Computed values

1. Y$_{3}$ZrS$_{6}$ (space group R-3, #148): DFT (r2SCAN) average QTAIM atomic volume of Y 15.2 Å³, average QTAIM atomic volume of Zr 13.7 Å³, average QTAIM atomic volume of S 31.4 Å³
2. CaY$_{2}$SnN (space group P4/mmm, #123): DFT (r2SCAN) average QTAIM atomic volume of Ca 13.6 Å³, average QTAIM atomic volume of Y 17.2 Å³, average QTAIM atomic volume of Sn 46.3 Å³, average QTAIM atomic volume of N 16.8 Å³
3. Y$_{4}$RuAl$_{12}$ (space group Im-3m, #229): DFT (r2SCAN) average QTAIM atomic volume of Y 15.8 Å³, average QTAIM atomic volume of Ru 34.7 Å³, average QTAIM atomic volume of Al 18.5 Å³
4. Sr4ScMoO8 (space group P2/m): r²SCAN+U average QTAIM atomic volume of Sr 17.0 Å³, average QTAIM atomic volume of Sc 7.9 Å³, average QTAIM atomic volume of Mo 8.9 Å³, average QTAIM atomic volume of O 14.7 Å³
5. Fr$_{4}$Sb$_{2}$Se$_{5}$ (space group Cm, #8): r²SCAN+rVV10 average QTAIM atomic volume of Fr 44.5 Å³, average QTAIM atomic volume of Sb 36.2 Å³, average QTAIM atomic volume of Se 43.1 Å³
6. Ca$_{2}$SnAs$_{2}$ (space group P4/mbm, #127): r²SCAN+rVV10 average QTAIM atomic volume of Ca 14.0 Å³, average QTAIM atomic volume of Sn 30.2 Å³, average QTAIM atomic volume of As 31.6 Å³
7. C$_{13}$H$_{10}$Cl$_{5}$NO (space group P-1, #2): r²SCAN+rVV10 average QTAIM atomic volume of C 9.4 Å³, average QTAIM atomic volume of H 6.0 Å³, average QTAIM atomic volume of O 16.5 Å³, average QTAIM atomic volume of N 14.6 Å³, average QTAIM atomic volume of Cl 27.8 Å³
8. Tl$_{6}$SeO$_{12}$ (space group R-3, #148): DFT (r2SCAN) average QTAIM atomic volume of Tl 15.7 Å³, average QTAIM atomic volume of Se 6.7 Å³, average QTAIM atomic volume of O 12.6 Å³
9. LiYbAlF$_{6}$ (space group P-31c, #163): DFT (r2SCAN) average QTAIM atomic volume of Li 2.8 Å³, average QTAIM atomic volume of Yb 15.6 Å³, average QTAIM atomic volume of Al 3.0 Å³, average QTAIM atomic volume of F 14.3 Å³
10. CsMgP (space group P4/nmm, #129): r²SCAN+rVV10 average QTAIM atomic volume of Cs 36.7 Å³, average QTAIM atomic volume of Mg 6.7 Å³, average QTAIM atomic volume of P 41.8 Å³
11. Pt$_{2}$Au$_{3}$Zn$_{4}$ (space group C2/m, #12): DFT (r2SCAN) average QTAIM atomic volume of Pt 19.0 Å³, average QTAIM atomic volume of Au 18.5 Å³, average QTAIM atomic volume of Zn 10.8 Å³
12. Ca2Rh2As (space group C2/c): DFT (r2SCAN) average QTAIM atomic volume of Ca 14.0 Å³, average QTAIM atomic volume of Rh 25.1 Å³, average QTAIM atomic volume of As 23.4 Å³